Simulation summary

| Crystal | Space group | Theory | Calculated band-gap energy [eV] | lab value |
|---|---|---|---|---|
| C6H10N6O4 | P-1, No. 2 | HSE06 | 5.6 | - |
| potassium thallium indium fluoride (KTl2InF6) | P21/c, No. 14 | r2SCAN | 4.7 | - |
| F3OSb | Cmcm, No. 63 | HSE06 | 3.6 | - |
| strontium pyrotantalate | Fd-3m, No. 227 | HSE06 | 3.1 | Sr2Ta2O7 (Cmcm): band gap 4.6 eV (powder) |